First-principles data

* Pd3RuSi8 (space group Pm-3m): SevenNet-0 (machine-learned potential) longitudinal speed of sound in a polycrystal 5.056 km/s, transverse speed of sound in a polycrystal 1.362 km/s, elastic Debye temperature 183.6 K
* Cu2CrO2 (space group P-3m1): PBEsol+U (remark: not the ground state) magnetic moment 0.6 μB/atom
* Cu2HfSc (space group I4/mmm, #139): DFT (PBEsol) bulk modulus 120 GPa
* Ga4CO4 (space group Cmc21, #36): vdW-DF2 volume 15 Å³/atom
* Sc2InAlN4 (space group C2/m): PET-MAD-S 1.6 (machine-learned potential) lowest optical phonon at the zone centre (negative if imaginary) 167.9 cm⁻¹
* Li2ZnSiSe2S2 (space group C2): hybrid DFT (HSE06) transverse speed of sound in a polycrystal 2.564 km/s, elastic Debye temperature 308.1 K
* LaMg2Cu2 (space group I4/mmm): MACE-MPA-0 (machine-learned potential) elastic constant C44 24.10 GPa, Poisson's ratio (Hill average) 0.372
* Al3Zr2Hf2 (space group P6/mmm, #191): DFT (PBEsol) (remark: without LO-TO splitting) highest zone-center phonon 414 cm-1
* SnAuCd (space group F-43m, #216), lattice fixed to that of AgAuSn: DFT (PBEsol) computed band gap 0.0 eV
* half-Heusler MgNaP: WC formation energy -0.5 eV/atom
* LuBaO6Cl (space group P312, #149): hybrid DFT (HSE06) computed band gap 3.0 eV
* Li2BaTe2 (space group P-3m1): PET-OMat-S+D3(BJ) (machine-learned potential) lowest optical phonon at the zone centre (negative if imaginary) 70.97 cm⁻¹
* ZnCo4Cr3 (space group R-3m, #166): DFT (PBEsol) transverse speed of sound in a polycrystal 3.276 km/s, elastic Debye temperature 490.7 K
* PtNi2Co3 (space group P4/mmm): PET-OMat-S (machine-learned potential) bulk modulus 162 GPa
* Ti2TaWN2 (space group P4mm): PBEsol+DMFT computed band gap 0.0 eV
* Ag3Sc2Mg2 (space group R-3m, #166): rSCAN (remark: doubtful: it includes the strain energy of another functional's geometry) formation energy -0.2 eV/atom